We ran PBEsol on HSE06 geometries on an Y–Cl defect pair (Y_Zr–Cl_O) in monoclinic ZrO2 (space group P2_1/c, no. 14) (charge +1, spin 1/2, on the O site with 3 Zr at a mean 2.09 Å, about C1 symmetry, nucleus: Zr with 7 O at 2.04 to 2.28 Å, 2.21 Å from the atom with the most spin) (remark: this charge is never the stable one; the isotropic part is numerically unsure by about 3 MHz; the isotropic part lacks core polarization) and found that its isotropic ⁹¹Zr HFCC is 3.72 MHz.
When a H–La defect pair (H_i–La_Hf) in HfZrO4 (space group Pc, no. 7) (polar orthorhombic phase, Hf and Zr in alternate (001) planes, charge -1, spin 1/2, about C1 symmetry, nucleus: Zr with 7 O at 2.07 to 2.30 Å, with the most spin) is calculated with r²SCAN on HSE06 geometries (remark: hardly checked against measurements for such a metal; this charge is never the stable one; much of the isotropic part may be the PAW potential's error; the isotropic part is numerically unsure by about 3 MHz; the orbital term is left out, and may be large; the isotropic part lacks core polarization; in a test radical the isotropic part was over 25% off the all-electron value), the isotropic ⁹¹Zr HFCC is 11.0 MHz.